Computed values

β-quartz silica (-1% isotropic strain within the (0001) plane) was studied in PET-OMat-S (machine-learned potential), where its E_strained − E_unstrained equals 1.269 meV atom⁻¹ and its ⟨σ_∥⟩ (tension positive) equals -1.444 GPa.
tetragonal BaSrTi2O6 (BST50) [I4mm] (+2.4% isotropic strain within the (001) plane) was studied in GGA-PBEsol, where its E_strained − E_unstrained equals 13.44 meV atom⁻¹ and its ⟨σ_∥⟩ (tension positive) equals 7.405 GPa.